We ran GGA-PBEsol on WCo (R$\bar{3}$m) and found that its N(E) within ~0.2 eV of E$_F$ is 1.088 states/eV per atom, its Fermi-surface average of v$_F$ is 4.268 10⁵ m/s, its spin polarization near the Fermi level is -10.51 % and its largest single-site spin moment (m$_{max}$) is 0.506 Bohr magnetons.

When TaW2Mo4 (Cm) is calculated with HSE12s, the N(E) within ~0.2 eV of E$_F$ is 0.365 states/eV per atom.

We ran GGA-PBEsol on a neutral hydrogen interstitial in Mg$_6$Y$_2$Zr (P6/mmm) (27-atom host supercell) and found that its N(E) within ~0.4 eV of E$_F$ is 0.795 states/eV per atom.

We ran GGA-PBEsol on the (0 1 0) face of Li$_3$TaO$_4$ (C2/m) (7.6 Å thick layer) and found that its EA is 4.98 eV.

When La substituting for Pu in PuCl3 (P63/m) (1 in 6) is calculated with GGA-PBEsol, the substitutional energy is -1.62 eV.

When the (1 1 0) face of MgHfNi$_2$Bi$_2$ (I$\bar{4}$2d) (6.5 Å thick layer) is calculated with PET-OMat-S+D3(BJ) (machine-learned potential), the E$_{surf}$ is 1.51 J m-2.

When the (1 0 1) face of BaLa$_4$ (I4/mmm) (11.0 Å thick layer) is calculated with r²SCAN, the average nearest-neighbour interatomic distance is 3.577 Å and the slab thickness between the outermost nuclei is 9.796 Å.

When the (1 0 0) face of orthorhombic perovskite YInO$_3$ (5.8 Å thick layer) is calculated with r²SCAN, the E$_{surf}$ is 1.39 J m-2.